Computed values

We ran DD-PBE0 on H at an interstitial site in amorphous In-Mg oxide (In:Mg = 5:1 at. ratio) (sample #3 (145 atoms), Fermi level at the CBM, relative to ½H2) (remark: a learned potential made the glass; the activation energy is too high, to judge by measurements on In-Ga-Zn oxides) and found that its E_form,min + E_mig (long-range), charge +1 is 0.24 eV.